DFT results

According to HISS, a regular Ga atom (as a self-trapping site) near the interface of amorphous Al2O3 on amorphous InGa3Zn2O8 (1.1 Å into the amorphous InGa3Zn2O8 from interface 1, at a site bonded to 4 O, Fermi level at the VBM of amorphous InGa3Zn2O8) (remark: one site in one model; not checked against measurements) has a formation energy from the neutral site as built (charge 0) of 0.00 eV.

At the r2SCAN meta-GGA level, a regular O atom (as a self-trapping site) near the interface of amorphous HfO2 on amorphous In3GaZn2O8 (4.3 Å into the amorphous In3GaZn2O8 from interface 2, at a site bonded to 3 In, Fermi level at the VBM of amorphous In3GaZn2O8) (remark: one site in one model; not checked against measurements) shows a formation energy from the neutral site as built (charge 0) of 0.00 eV.

According to HISS, a regular Si atom (as a self-trapping site) near the interface of HfO2/nitrided SiO2 on Si(001) (2.3 Å into the amorphous SiO2 from interface 1, the upper (001) face of Si against SiO2, at a site bonded to 4 O, Fermi level at the VBM of Si) (remark: one site in one model; not checked against measurements) has a formation energy from the neutral site as built (charge 0) of 0.00 eV.

According to HSE06 hybrid DFT, a regular Si atom (as a self-trapping site) near the interface of SiO2 on Si(001) (model 4) (1.9 Å into the amorphous SiO2 from interface 1, at a site bonded to 4 O, Fermi level at the VBM of Si) (remark: one site in one model; not checked against measurements) has a formation energy from the neutral site as built (charge 0) of 0.00 eV.